Relaxed structures from a DFT study of the reaction O-Fe(iPr-amd)* + H2 → O-FeH* + HiPr-amd (co-reactant's ligand exchange; following O-H* + Fe(iPr-amd)2 → O-Fe(iPr-amd)* + HiPr-amd; the grafted Fe is bonded to one O and one OH of the surface; iPr-amd = N,N'-diisopropylacetamidinato) on α-cristobalite SiO2(101) with 4.9 single silanols per nm²

They can include metastable forms and reference structures, such as a clean host or a free molecule. Learned potentials proposed many of the starting structures, and made any amorphous part.

A slab (C8FeH34N2O64Si32, net moment 4 μB), relaxed in r2SCAN+rVV10 with the first 40 atoms held:
141
Lattice="12.8567 0 0 -2.0524 12.6918 0 0 0 27.5" pbc="T T F"
H 7.08 2.814 6
H 3.353 5.987 6
H -0.375 9.16 6
H 8.755 12.333 6
H 1.73 0.184 6.474
H 10.859 3.357 6.474
H 7.132 6.53 6.474
H 3.405 9.703 6.474
O 5.86 1.102 7.332
O 2.133 4.275 7.332
O 11.262 7.448 7.332
O 7.535 10.621 7.332
Si 6.589 2.542 7.355
Si 2.862 5.715 7.355
Si -0.866 8.888 7.355
Si 8.264 12.061 7.355
Si 2.254 0.294 7.843
O 9.266 0.518 7.774
Si 11.383 3.467 7.843
O 5.539 3.691 7.774
Si 7.656 6.64 7.843
O 1.812 6.864 7.774
Si 3.929 9.813 7.843
O 10.942 10.037 7.774
O 0 2.816 7.898
O 9.129 5.989 7.898
O 5.402 9.162 7.898
O 1.675 12.335 7.898
Si 5.232 0.017 8.345
O 2.383 1.84 8.29
Si 1.505 3.19 8.345
O 11.512 5.013 8.29
Si 10.634 6.363 8.345
O 7.785 8.186 8.29
Si 6.907 9.536 8.345
O 4.058 11.358 8.29
O 7.806 2.577 8.414
O 4.078 5.75 8.414
O 0.351 8.923 8.414
O 9.48 12.096 8.414
Si 5.381 4.896 8.849
Si 9.107 1.719 8.853
O 10.406 2.677 8.865
O 6.681 5.852 8.862
Si 1.65 8.063 8.851
O 2.952 9.019 8.862
Si 10.779 11.236 8.854
O -0.777 12.194 8.863
O 5.223 0.658 9.83
O 1.514 3.821 9.829
O 10.653 7.009 9.822
O 6.927 10.191 9.819
O 1.464 7.448 10.332
O 10.574 10.649 10.342
O 8.931 1.142 10.355
O 5.217 4.336 10.355
O 9.196 5.355 11.245
O 5.448 8.541 11.22
Si 4.536 0.444 11.277
O 0.044 2.181 11.269
Si 0.838 3.594 11.272
Si 9.979 6.775 11.261
Si 6.252 9.944 11.255
O 1.692 11.733 11.275
O 3.57 1.685 11.64
O -0.173 4.815 11.593
O 8.956 7.979 11.59
O 5.231 11.151 11.602
Si 9.403 1.361 11.89
Si 5.676 4.579 11.888
Si 1.934 7.709 11.861
Si 11.076 10.851 11.872
O 3.403 7.089 12.136
O -0.325 10.216 12.096
O 10.862 0.748 12.177
O 7.137 3.956 12.181
O 2.063 9.277 12.163
O -1.667 12.423 12.228
O 9.504 2.928 12.258
O 5.806 6.147 12.256
O 5.729 0.459 12.391
Si 12.422 1.107 12.394
O 1.985 3.62 12.408
Si 8.693 4.315 12.386
O 11.133 6.798 12.393
Si 4.939 7.504 12.365
O 7.405 9.961 12.389
Si 1.216 10.644 12.409
Si -0.392 5.945 12.735
Si 8.733 9.103 12.739
Si 5.004 12.295 12.713
O 8.328 0.586 12.831
Si 3.339 2.816 12.787
O 4.601 3.831 12.825
O 0.88 6.937 12.824
O 10.004 10.093 12.829
O 5.159 8.217 13.82
O -0.182 1.742 13.873
O 8.956 4.981 13.853
O 1.478 11.205 13.861
H 9.878 4.968 14.15
H 0.724 1.686 14.207
O -0.751 5.238 14.161
H 6.065 8.18 14.158
O 8.376 8.38 14.156
H 4.846 10.633 14.232
O 4.658 11.58 14.164
O 3.072 2.194 14.251
H 6.491 2.319 14.297
H 8.778 7.522 14.328
H -0.247 4.457 14.41
H 3.867 1.886 14.77
H 2.297 5.529 15.04
Fe 2.621 12.139 14.973
H 2.49 4.822 15.17
H 6.777 4.438 15.263
C 6.395 2.325 15.388
H 5.067 4.05 15.477
H 7.975 0.857 15.643
N 5.319 1.36 15.648
H 8.534 2.535 15.604
C 6.079 3.773 15.776
C 7.739 1.874 15.958
H 0.541 10.464 16.717
H 1.449 0.048 16.794
H 6.189 3.951 16.846
N 2.089 12.615 16.849
C 4.81 1.071 16.856
H 7.744 1.904 17.05
C 0.962 10.668 17.705
C 1.898 0.227 17.775
H 1.909 10.133 17.789
H 2.043 1.303 17.887
H 4.36 2.857 17.928
C 1.171 12.166 17.877
C 4.933 1.939 18.072
H 5.969 2.23 18.236
H 0.276 10.281 18.46
H -0.856 12.584 18.542
H 1.602 12.339 18.874
H 4.564 1.435 18.961

A slab (C8FeH34N2O64Si32, net moment 4 μB), relaxed in r2SCAN+rVV10 with the first 40 atoms held:
141
Lattice="12.8567 0 0 -2.0524 12.6918 0 0 0 27.5" pbc="T T F"
H 7.08 2.814 6
H 3.353 5.987 6
H -0.375 9.16 6
H 8.755 12.333 6
H 1.73 0.184 6.474
H 10.859 3.357 6.474
H 7.132 6.53 6.474
H 3.405 9.703 6.474
O 5.86 1.102 7.332
O 2.133 4.275 7.332
O 11.262 7.448 7.332
O 7.535 10.621 7.332
Si 6.589 2.542 7.355
Si 2.862 5.715 7.355
Si -0.866 8.888 7.355
Si 8.264 12.061 7.355
Si 2.254 0.294 7.843
O 9.266 0.518 7.774
Si 11.383 3.467 7.843
O 5.539 3.691 7.774
Si 7.656 6.64 7.843
O 1.812 6.864 7.774
Si 3.929 9.813 7.843
O 10.942 10.037 7.774
O 0 2.816 7.898
O 9.129 5.989 7.898
O 5.402 9.162 7.898
O 1.675 12.335 7.898
Si 5.232 0.017 8.345
O 2.383 1.84 8.29
Si 1.505 3.19 8.345
O 11.512 5.013 8.29
Si 10.634 6.363 8.345
O 7.785 8.186 8.29
Si 6.907 9.536 8.345
O 4.058 11.358 8.29
O 7.806 2.577 8.414
O 4.078 5.75 8.414
O 0.351 8.923 8.414
O 9.48 12.096 8.414
Si 5.381 4.896 8.849
Si 9.107 1.719 8.852
O 10.407 2.677 8.865
O 6.681 5.852 8.862
Si 1.65 8.062 8.852
O 2.952 9.019 8.862
Si 10.779 11.236 8.854
O -0.777 12.194 8.863
O 5.221 0.655 9.832
O 1.521 3.823 9.828
O 10.653 7.008 9.822
O 6.927 10.191 9.819
O 1.463 7.446 10.332
O 10.573 10.656 10.346
O 8.928 1.144 10.355
O 5.216 4.334 10.354
O 9.193 5.356 11.245
O 5.445 8.542 11.217
Si 4.534 0.442 11.279
O 0.051 2.174 11.257
Si 0.841 3.59 11.267
Si 9.98 6.774 11.262
Si 6.25 9.944 11.254
O 1.692 11.73 11.283
O 3.569 1.684 11.639
O -0.178 4.805 11.584
O 8.959 7.98 11.592
O 5.232 11.154 11.599
Si 9.402 1.364 11.889
Si 5.674 4.578 11.887
Si 1.93 7.702 11.864
Si 11.074 10.854 11.878
O 3.402 7.088 12.133
O -0.328 10.218 12.099
O 10.862 0.751 12.17
O 7.134 3.954 12.182
O 2.055 9.27 12.169
O -1.67 12.425 12.243
O 9.504 2.93 12.259
O 5.806 6.147 12.251
O 5.728 0.461 12.392
Si 12.421 1.112 12.389
O 1.983 3.619 12.409
Si 8.69 4.317 12.387
O 11.135 6.792 12.395
Si 4.937 7.504 12.362
O 7.402 9.96 12.389
Si 1.213 10.639 12.415
Si -0.393 5.93 12.732
Si 8.731 9.103 12.74
Si 5.005 12.298 12.71
O 8.328 0.589 12.831
Si 3.338 2.815 12.788
O 4.599 3.832 12.825
O 0.878 6.922 12.821
O 10 10.095 12.831
O 5.161 8.216 13.817
O -0.19 1.769 13.861
O 8.95 4.984 13.854
O 1.474 11.196 13.869
H 9.874 4.975 14.148
H 0.711 1.702 14.206
O 3.068 2.189 14.248
O -0.749 5.205 14.151
H 6.067 8.177 14.153
O 8.372 8.379 14.157
O 4.655 11.587 14.161
H 6.495 2.302 14.313
H -0.319 4.363 14.335
H 8.77 7.519 14.327
H 4.867 10.648 14.252
H 3.861 1.879 14.767
Fe 2.626 12.139 14.964
H 6.768 4.424 15.275
C 6.39 2.311 15.403
H 5.057 4.032 15.48
H 8.526 2.53 15.647
H 7.972 0.848 15.665
N 5.313 1.346 15.657
C 6.068 3.759 15.785
C 7.73 1.862 15.985
H 1.423 0.001 16.695
H 0.566 10.426 16.693
N 2.055 12.613 16.838
C 4.776 1.067 16.856
H 6.172 3.939 16.856
H 7.72 1.881 17.078
H 4.558 11.185 17.233
H 5.232 10.902 17.373
C 1.832 0.197 17.689
C 0.941 10.657 17.693
H 1.957 1.277 17.797
H 1.893 10.141 17.828
C 1.115 12.162 17.846
H 4.301 2.861 17.907
C 4.873 1.945 18.066
H 5.905 2.237 18.248
H 0.231 10.272 18.426
H -0.942 12.549 18.435
H 1.51 12.362 18.852
H 4.488 1.446 18.952

A slab (C8FeH34N2O64Si32), relaxed in r2SCAN+rVV10 with the first 40 atoms held:
141
Lattice="12.8567 0 0 -2.0524 12.6918 0 0 0 27.5" pbc="T T F"
H 7.08 2.814 6
H 3.353 5.987 6
H -0.375 9.16 6
H 8.755 12.333 6
H 1.73 0.184 6.474
H 10.859 3.357 6.474
H 7.132 6.53 6.474
H 3.405 9.703 6.474
O 5.86 1.102 7.332
O 2.133 4.275 7.332
O 11.262 7.448 7.332
O 7.535 10.621 7.332
Si 6.589 2.542 7.355
Si 2.862 5.715 7.355
Si -0.866 8.888 7.355
Si 8.264 12.061 7.355
Si 2.254 0.294 7.843
O 9.266 0.518 7.774
Si 11.383 3.467 7.843
O 5.539 3.691 7.774
Si 7.656 6.64 7.843
O 1.812 6.864 7.774
Si 3.929 9.813 7.843
O 10.942 10.037 7.774
O 0 2.816 7.898
O 9.129 5.989 7.898
O 5.402 9.162 7.898
O 1.675 12.335 7.898
Si 5.232 0.017 8.345
O 2.383 1.84 8.29
Si 1.505 3.19 8.345
O 11.512 5.013 8.29
Si 10.634 6.363 8.345
O 7.785 8.186 8.29
Si 6.907 9.536 8.345
O 4.058 11.358 8.29
O 7.806 2.577 8.414
O 4.078 5.75 8.414
O 0.351 8.923 8.414
O 9.48 12.096 8.414
Si 9.107 1.721 8.849
Si 5.38 4.898 8.849
Si 1.643 8.062 8.848
O 10.408 2.676 8.865
O 6.682 5.851 8.864
O 2.954 9.01 8.865
Si 10.78 11.236 8.855
O -0.777 12.197 8.861
O 5.265 0.635 9.848
O 1.531 3.806 9.835
O 10.656 7.01 9.821
O 6.938 10.152 9.837
O 8.918 1.151 10.35
O 1.387 7.444 10.314
O 10.584 10.661 10.347
O 5.202 4.354 10.359
O 0.04 2.139 11.234
O 9.218 5.337 11.231
O 1.713 11.635 11.178
Si 4.535 0.35 11.261
Si 0.851 3.541 11.27
Si 9.999 6.76 11.266
O 5.469 8.511 11.276
Si 6.299 9.9 11.291
O 3.575 1.591 11.639
O -0.16 4.753 11.604
O 8.973 7.952 11.621
O 5.279 11.119 11.616
Si 1.902 7.656 11.831
Si 9.391 1.366 11.882
Si 5.666 4.559 11.894
Si 11.096 10.847 11.877
O 3.371 6.986 11.975
O 10.844 0.726 12.148
O 7.139 3.952 12.144
O -0.309 10.2 12.084
O 2.06 9.208 12.191
O 9.51 2.927 12.272
O 5.754 6.112 12.344
Si 4.865 7.462 12.346
O -1.659 12.419 12.254
Si 12.402 1.088 12.374
O 1.997 3.526 12.412
Si 8.692 4.314 12.374
O 11.164 6.756 12.385
O 7.441 9.901 12.426
Si 1.242 10.608 12.389
O 5.668 0.303 12.465
Si -0.384 5.882 12.745
Si 5.044 12.236 12.744
O 8.288 0.622 12.812
Si 3.359 2.734 12.778
O 4.617 3.752 12.814
O 0.898 6.863 12.831
Si 8.791 9.069 12.79
O 10.025 10.104 12.831
O -0.237 1.776 13.839
O 8.902 4.999 13.84
O 4.938 8.244 13.781
O 1.535 11.248 13.792
H 9.819 5.056 14.148
O 3.16 2.087 14.247
O -0.735 5.158 14.164
O 8.658 8.364 14.238
O 4.803 11.563 14.218
H 0.618 1.613 14.257
H 6.718 2.493 14.337
H -0.394 4.265 14.293
H 8.481 7.419 14.254
H 4.803 10.596 14.253
Fe 2.68 12.604 14.488
H 2.833 5.955 14.606
H 4.612 7.771 14.551
H 3.981 2.043 14.825
H 3.237 5.736 15.192
C 6.559 2.417 15.418
H 5.265 4.153 15.427
N 5.457 1.459 15.541
H 6.986 4.523 15.605
H 8.092 0.909 15.678
H 8.691 2.573 15.714
C 6.196 3.826 15.893
H -0.12 11.425 15.888
C 7.871 1.92 16.022
H 1.913 9.903 16.055
N 2.249 12.514 16.368
C 5.033 0.865 16.685
C 0.031 11.714 16.929
H 6.076 3.882 16.976
H 1.708 0.038 17.065
H 7.845 1.914 17.113
C 2.046 10.214 17.093
H 3.107 10.162 17.343
C 1.521 11.639 17.258
H -0.544 11.042 17.57
H 1.501 9.523 17.739
C 5.326 1.293 18.092
H 5.921 2.198 18.124
H 1.677 11.958 18.297
H 5.861 0.504 18.626
H 4.392 1.474 18.629

A slab (C8FeH34N2O64Si32, net moment 4 μB), relaxed in r2SCAN+rVV10 with the first 40 atoms held:
141
Lattice="12.8567 0 0 -2.0524 12.6918 0 0 0 27.5" pbc="T T F"
H 7.08 2.814 6
H 3.353 5.987 6
H -0.375 9.16 6
H 8.755 12.333 6
H 1.73 0.184 6.474
H 10.859 3.357 6.474
H 7.132 6.53 6.474
H 3.405 9.703 6.474
O 5.86 1.102 7.332
O 2.133 4.275 7.332
O 11.262 7.448 7.332
O 7.535 10.621 7.332
Si 6.589 2.542 7.355
Si 2.862 5.715 7.355
Si -0.866 8.888 7.355
Si 8.264 12.061 7.355
Si 2.254 0.294 7.843
O 9.266 0.518 7.774
Si 11.383 3.467 7.843
O 5.539 3.691 7.774
Si 7.656 6.64 7.843
O 1.812 6.864 7.774
Si 3.929 9.813 7.843
O 10.942 10.037 7.774
O 0 2.816 7.898
O 9.129 5.989 7.898
O 5.402 9.162 7.898
O 1.675 12.335 7.898
Si 5.232 0.017 8.345
O 2.383 1.84 8.29
Si 1.505 3.19 8.345
O 11.512 5.013 8.29
Si 10.634 6.363 8.345
O 7.785 8.186 8.29
Si 6.907 9.536 8.345
O 4.058 11.358 8.29
O 7.806 2.577 8.414
O 4.078 5.75 8.414
O 0.351 8.923 8.414
O 9.48 12.096 8.414
Si 1.644 8.062 8.846
Si 9.107 1.72 8.853
O 10.408 2.676 8.865
Si 5.379 4.897 8.85
O 6.681 5.851 8.863
O 2.954 9.011 8.866
Si 10.781 11.237 8.853
O -0.776 12.196 8.862
O 5.234 0.652 9.833
O 1.542 3.822 9.827
O 10.657 7.007 9.822
O 6.94 10.154 9.837
O 1.393 7.444 10.314
O 10.588 10.66 10.346
O 8.929 1.152 10.359
O 5.206 4.349 10.359
O 0.088 2.137 11.223
O 9.228 5.33 11.239
Si 4.573 0.391 11.285
Si 0.871 3.554 11.263
Si 10.007 6.753 11.27
O 5.488 8.51 11.284
Si 6.311 9.903 11.297
O 1.778 11.654 11.265
O -0.161 4.75 11.596
O 8.983 7.946 11.63
O 5.293 11.117 11.637
O 3.573 1.597 11.672
Si 1.919 7.644 11.828
Si 9.425 1.357 11.889
Si 5.674 4.547 11.895
Si -1.743 10.848 11.87
O 3.39 6.98 11.966
O 10.89 0.739 12.138
O 7.148 3.937 12.144
O -0.285 10.204 12.064
O 2.08 9.195 12.194
O -1.627 12.416 12.25
O 9.522 2.919 12.283
O 5.773 6.103 12.337
Si 4.884 7.452 12.344
O 5.772 0.426 12.392
Si 12.447 1.095 12.367
O 2.012 3.565 12.406
Si 8.698 4.304 12.378
O 11.176 6.755 12.386
O 7.462 9.907 12.426
Si 1.26 10.587 12.403
Si -0.373 5.875 12.742
Si 5.052 12.274 12.727
O 8.368 0.575 12.842
Si 3.355 2.748 12.8
O 4.626 3.751 12.821
O 0.914 6.854 12.828
Si 8.81 9.072 12.791
O 10.051 10.1 12.829
O -0.183 1.783 13.83
O 8.9 4.991 13.845
O 4.959 8.221 13.786
O 1.516 11.161 13.852
H 0.703 1.69 14.205
H 9.814 5.048 14.158
O -0.718 5.151 14.161
O 8.675 8.378 14.245
O 4.705 11.574 14.186
O 3.083 2.151 14.273
H 6.51 2.261 14.307
H -0.381 4.256 14.285
H 8.485 7.435 14.266
H 4.946 10.641 14.271
H 4.626 7.74 14.548
H 2.784 6.03 14.681
H 3.865 1.828 14.796
Fe 2.66 12.079 14.972
H 3.293 5.713 15.125
H 6.708 4.419 15.202
C 6.411 2.293 15.398
H 5.014 3.955 15.424
H 8.541 2.583 15.604
H 8.039 0.89 15.69
N 5.358 1.309 15.679
C 6.037 3.742 15.735
C 7.77 1.906 15.979
H 6.131 3.966 16.799
C 4.947 0.94 16.898
H 1.015 10.126 16.936
N 2.206 12.494 16.872
H -0.469 12.205 16.961
H 7.775 1.966 17.069
H 2.036 0.911 17.941
C 1.433 10.45 17.894
C -0.006 12.512 17.902
H 2.451 10.066 17.971
C 1.422 11.971 17.972
H 5.863 2.516 18.054
C 5.194 1.675 18.183
H 4.247 2.044 18.584
H 0.834 10.012 18.694
H -0.611 12.13 18.727
H 5.617 0.998 18.927
H 1.866 12.273 18.93

A slab (C8FeH34N2O64Si32, net moment 4 μB), relaxed in r2SCAN+rVV10 with the first 40 atoms held:
141
Lattice="12.8567 0 0 -2.0524 12.6918 0 0 0 27.5" pbc="T T F"
H 7.08 2.814 6
H 3.353 5.987 6
H -0.375 9.16 6
H 8.755 12.333 6
H 1.73 0.184 6.474
H 10.859 3.357 6.474
H 7.132 6.53 6.474
H 3.405 9.703 6.474
O 5.86 1.102 7.332
O 2.133 4.275 7.332
O 11.262 7.448 7.332
O 7.535 10.621 7.332
Si 6.589 2.542 7.355
Si 2.862 5.715 7.355
Si -0.866 8.888 7.355
Si 8.264 12.061 7.355
Si 2.254 0.294 7.843
O 9.266 0.518 7.774
Si 11.383 3.467 7.843
O 5.539 3.691 7.774
Si 7.656 6.64 7.843
O 1.812 6.864 7.774
Si 3.929 9.813 7.843
O 10.942 10.037 7.774
O 0 2.816 7.898
O 9.129 5.989 7.898
O 5.402 9.162 7.898
O 1.675 12.335 7.898
Si 5.232 0.017 8.345
O 2.383 1.84 8.29
Si 1.505 3.19 8.345
O 11.512 5.013 8.29
Si 10.634 6.363 8.345
O 7.785 8.186 8.29
Si 6.907 9.536 8.345
O 4.058 11.358 8.29
O 7.806 2.577 8.414
O 4.078 5.75 8.414
O 0.351 8.923 8.414
O 9.48 12.096 8.414
Si 5.381 4.896 8.849
Si 9.107 1.719 8.852
O 10.407 2.676 8.865
O 6.681 5.852 8.862
Si 1.649 8.062 8.852
O 2.952 9.019 8.862
Si 10.779 11.236 8.854
O -0.777 12.194 8.863
O 5.222 0.656 9.832
O 1.522 3.821 9.829
O 10.654 7.007 9.823
O 6.926 10.191 9.819
O 1.462 7.447 10.332
O 10.573 10.656 10.346
O 8.926 1.144 10.355
O 5.215 4.335 10.354
O 9.196 5.352 11.243
O 5.446 8.538 11.215
Si 4.535 0.439 11.278
O 0.051 2.171 11.255
Si 0.841 3.586 11.268
Si 9.981 6.77 11.262
Si 6.25 9.941 11.255
O 1.694 11.726 11.278
O 3.569 1.68 11.641
O -0.177 4.802 11.585
O 8.958 7.975 11.593
O 5.23 11.147 11.603
Si 9.399 1.361 11.889
Si 5.673 4.577 11.887
Si 1.929 7.701 11.863
Si 11.074 10.852 11.877
O 3.402 7.086 12.131
O -0.327 10.217 12.098
O 10.861 0.749 12.168
O 7.134 3.954 12.181
O 2.055 9.268 12.172
O -1.671 12.422 12.244
O 9.501 2.927 12.263
O 5.805 6.145 12.254
O 5.728 0.456 12.392
Si 12.419 1.11 12.387
O 1.982 3.612 12.411
Si 8.689 4.315 12.386
O 11.135 6.788 12.395
Si 4.937 7.503 12.361
O 7.403 9.957 12.388
Si 1.214 10.639 12.413
Si -0.392 5.927 12.732
Si 8.731 9.099 12.74
Si 5.003 12.292 12.713
O 8.328 0.583 12.83
Si 3.339 2.811 12.789
O 4.598 3.83 12.824
O 0.879 6.919 12.822
O 10.001 10.091 12.83
O 5.158 8.218 13.815
O -0.194 1.77 13.859
O 8.949 4.986 13.851
O 1.476 11.201 13.865
H 9.872 4.977 14.146
H 0.706 1.7 14.206
O -0.747 5.202 14.151
H 6.065 8.18 14.151
O 8.373 8.375 14.156
H 4.855 10.636 14.242
O 4.658 11.58 14.166
O 3.073 2.186 14.251
H 6.47 2.321 14.286
H -0.321 4.357 14.332
H 8.766 7.512 14.323
H 3.864 1.878 14.774
Fe 2.623 12.131 14.975
H 6.749 4.442 15.257
C 6.394 2.324 15.379
H 8.536 2.555 15.545
H 5.047 4.03 15.494
H 7.993 0.872 15.604
N 5.332 1.348 15.656
C 6.067 3.766 15.777
C 7.756 1.888 15.92
H 6.191 3.939 16.846
H 0.558 10.458 16.752
C 4.853 1.047 16.871
N 2.125 12.594 16.866
H 1.49 0.052 17.018
H 7.786 1.922 17.011
H 4.575 11.515 17.562
H 1.995 10.076 17.711
C 1.047 10.618 17.716
H 5.253 11.359 17.826
C 1.279 12.106 17.939
C 2.009 0.178 17.972
H 4.435 2.808 17.997
H 2.171 1.245 18.13
C 5.02 1.892 18.098
H 6.06 2.185 18.227
H 0.413 10.201 18.499
H -0.69 12.497 18.769
H 1.786 12.232 18.907
H 4.688 1.367 18.99

A slab (C8FeH32N2O64Si32), relaxed in r2SCAN+rVV10 with the first 40 atoms held:
139
Lattice="12.8567 0 0 -2.0524 12.6918 0 0 0 27.5" pbc="T T F"
H 7.08 2.814 6
H 3.353 5.987 6
H -0.375 9.16 6
H 8.755 12.333 6
H 1.73 0.184 6.474
H 10.859 3.357 6.474
H 7.132 6.53 6.474
H 3.405 9.703 6.474
O 5.86 1.102 7.332
O 2.133 4.275 7.332
O 11.262 7.448 7.332
O 7.535 10.621 7.332
Si 6.589 2.542 7.355
Si 2.862 5.715 7.355
Si -0.866 8.888 7.355
Si 8.264 12.061 7.355
Si 2.254 0.294 7.843
O 9.266 0.518 7.774
Si 11.383 3.467 7.843
O 5.539 3.691 7.774
Si 7.656 6.64 7.843
O 1.812 6.864 7.774
Si 3.929 9.813 7.843
O 10.942 10.037 7.774
O 0 2.816 7.898
O 9.129 5.989 7.898
O 5.402 9.162 7.898
O 1.675 12.335 7.898
Si 5.232 0.017 8.345
O 2.383 1.84 8.29
Si 1.505 3.19 8.345
O 11.512 5.013 8.29
Si 10.634 6.363 8.345
O 7.785 8.186 8.29
Si 6.907 9.536 8.345
O 4.058 11.358 8.29
O 7.806 2.577 8.414
O 4.078 5.75 8.414
O 0.351 8.923 8.414
O 9.48 12.096 8.414
Si 9.107 1.72 8.848
Si 5.381 4.897 8.847
O 10.407 2.676 8.865
O 6.681 5.852 8.862
Si 1.648 8.063 8.854
O 2.953 9.017 8.862
Si 10.778 11.236 8.856
O -0.779 12.195 8.862
O 5.257 0.638 9.845
O 1.513 3.8 9.839
O 10.654 7.01 9.821
O 6.924 10.188 9.82
O 8.912 1.143 10.344
O 1.451 7.455 10.335
O 10.568 10.657 10.348
O 5.211 4.335 10.35
O 9.193 5.353 11.234
O 5.44 8.531 11.213
O 1.645 11.691 11.18
Si 4.502 0.387 11.252
O 0.006 2.166 11.269
Si 0.828 3.564 11.278
Si 9.977 6.772 11.258
Si 6.243 9.934 11.252
O 3.568 1.654 11.609
O -0.167 4.796 11.6
O 8.951 7.973 11.59
O 5.219 11.144 11.589
Si 9.367 1.366 11.88
Si 5.668 4.578 11.883
Si 1.915 7.712 11.869
Si 11.059 10.847 11.884
O 3.387 7.089 12.125
O -0.345 10.212 12.11
O 10.815 0.726 12.167
O 7.131 3.96 12.173
O 2.038 9.276 12.188
O 9.497 2.93 12.252
O 5.786 6.143 12.261
O -1.701 12.42 12.256
Si 12.372 1.096 12.393
O 1.974 3.556 12.421
Si 8.688 4.319 12.379
O 11.131 6.784 12.391
Si 4.92 7.503 12.361
O 7.391 9.951 12.388
Si 1.199 10.66 12.397
O 5.627 0.33 12.463
Si -0.397 5.927 12.738
Si 8.718 9.092 12.742
Si 4.998 12.252 12.733
O 8.252 0.629 12.802
Si 3.35 2.778 12.766
O 4.595 3.812 12.81
O 0.87 6.922 12.828
O 9.984 10.086 12.834
O 8.951 4.989 13.844
O 5.124 8.221 13.814
O 1.487 11.312 13.795
O -0.262 1.756 13.868
H 9.875 4.983 14.137
O 3.175 2.101 14.224
O -0.759 5.206 14.158
H 6.03 8.219 14.153
O 8.358 8.363 14.154
H 4.688 10.61 14.239
O 4.765 11.574 14.204
H 0.592 1.582 14.283
H 6.721 2.53 14.341
H -0.335 4.362 14.344
H 8.739 7.493 14.314
Fe 2.638 12.668 14.489
H 3.993 2.095 14.812
C 6.557 2.457 15.422
H 5.278 4.21 15.444
N 5.445 1.511 15.54
H 7.005 4.559 15.595
H 8.076 0.933 15.676
H 8.687 2.592 15.742
H -0.234 11.681 15.841
C 6.212 3.871 15.895
C 7.859 1.941 16.031
H 1.677 10.01 16.08
N 2.196 12.598 16.368
C 4.985 0.946 16.684
C -0.087 11.972 16.883
H 1.664 0.324 16.999
H 6.108 3.933 16.98
H 7.819 1.919 17.122
C 1.804 10.328 17.117
C 1.384 11.789 17.25
H 2.852 10.198 17.394
H -0.727 11.354 17.516
H 1.193 9.689 17.758
C 5.235 1.404 18.09
H 5.911 2.251 18.124
H 1.538 12.112 18.288
H 4.293 1.698 18.559
H 5.658 0.593 18.685

A slab (C8FeH32N2O64Si32, net moment 4 μB), relaxed in r2SCAN+rVV10 with the first 40 atoms held:
139
Lattice="12.8567 0 0 -2.0524 12.6918 0 0 0 27.5" pbc="T T F"
H 7.08 2.814 6
H 3.353 5.987 6
H -0.375 9.16 6
H 8.755 12.333 6
H 1.73 0.184 6.474
H 10.859 3.357 6.474
H 7.132 6.53 6.474
H 3.405 9.703 6.474
O 5.86 1.102 7.332
O 2.133 4.275 7.332
O 11.262 7.448 7.332
O 7.535 10.621 7.332
Si 6.589 2.542 7.355
Si 2.862 5.715 7.355
Si -0.866 8.888 7.355
Si 8.264 12.061 7.355
Si 2.254 0.294 7.843
O 9.266 0.518 7.774
Si 11.383 3.467 7.843
O 5.539 3.691 7.774
Si 7.656 6.64 7.843
O 1.812 6.864 7.774
Si 3.929 9.813 7.843
O 10.942 10.037 7.774
O 0 2.816 7.898
O 9.129 5.989 7.898
O 5.402 9.162 7.898
O 1.675 12.335 7.898
Si 5.232 0.017 8.345
O 2.383 1.84 8.29
Si 1.505 3.19 8.345
O 11.512 5.013 8.29
Si 10.634 6.363 8.345
O 7.785 8.186 8.29
Si 6.907 9.536 8.345
O 4.058 11.358 8.29
O 7.806 2.577 8.414
O 4.078 5.75 8.414
O 0.351 8.923 8.414
O 9.48 12.096 8.414
Si 5.381 4.896 8.849
Si 9.107 1.719 8.852
O 10.407 2.676 8.865
O 6.681 5.852 8.862
Si 1.649 8.063 8.852
O 2.952 9.019 8.862
Si 10.779 11.236 8.854
O -0.777 12.194 8.863
O 5.222 0.655 9.832
O 1.522 3.821 9.828
O 10.654 7.007 9.823
O 6.928 10.191 9.819
O 1.461 7.45 10.333
O 10.574 10.656 10.346
O 8.926 1.144 10.355
O 5.216 4.336 10.354
O 9.196 5.352 11.244
O 5.447 8.539 11.213
Si 4.535 0.439 11.279
O 0.05 2.171 11.255
Si 0.841 3.586 11.268
Si 9.981 6.771 11.262
Si 6.25 9.942 11.253
O 1.694 11.726 11.281
O 3.569 1.68 11.64
O -0.177 4.801 11.585
O 8.958 7.975 11.593
O 5.231 11.149 11.599
Si 9.399 1.361 11.889
Si 5.672 4.578 11.888
Si 1.928 7.702 11.865
Si 11.073 10.853 11.878
O 3.401 7.087 12.131
O -0.328 10.218 12.101
O 10.86 0.749 12.167
O 7.133 3.954 12.182
O 2.054 9.269 12.177
O -1.672 12.423 12.245
O 9.501 2.927 12.263
O 5.804 6.146 12.256
O 5.729 0.457 12.392
Si 12.419 1.11 12.387
O 1.982 3.612 12.411
Si 8.689 4.315 12.386
O 11.136 6.789 12.394
Si 4.936 7.504 12.36
O 7.402 9.957 12.388
Si 1.213 10.64 12.417
Si -0.393 5.927 12.732
Si 8.731 9.099 12.74
Si 5.004 12.292 12.712
O 8.328 0.583 12.831
Si 3.338 2.809 12.789
O 4.597 3.829 12.824
O 0.879 6.918 12.822
O 10 10.091 12.831
O 5.157 8.222 13.813
O -0.194 1.77 13.858
O 8.949 4.985 13.853
O 1.473 11.205 13.868
H 9.872 4.976 14.148
H 0.705 1.701 14.206
O 3.072 2.183 14.25
O -0.748 5.201 14.151
H 6.064 8.184 14.15
O 8.371 8.376 14.156
H 4.85 10.625 14.224
O 4.66 11.572 14.161
H 6.474 2.296 14.293
H -0.323 4.356 14.332
H 8.764 7.512 14.324
H 3.861 1.867 14.77
Fe 2.624 12.118 14.988
H 6.745 4.424 15.245
C 6.386 2.308 15.384
H 5.041 4.018 15.476
H 7.98 0.855 15.636
H 8.525 2.538 15.582
N 5.32 1.335 15.657
C 6.059 3.754 15.767
C 7.738 1.872 15.946
H 6.177 3.938 16.836
H 0.619 10.394 16.771
H -0.59 12.653 16.826
C 4.816 1.051 16.868
N 2.101 12.592 16.868
H 7.751 1.909 17.038
C 1.909 0.158 17.804
H 1.994 10.119 17.849
C 1.033 10.626 17.756
H 2.03 1.238 17.91
H 4.34 2.829 17.943
C 1.201 12.132 17.907
C 4.939 1.927 18.079
H 5.969 2.243 18.225
H 0.357 10.232 18.516
H -0.834 12.502 18.575
H 1.632 12.33 18.898
H 4.597 1.417 18.976
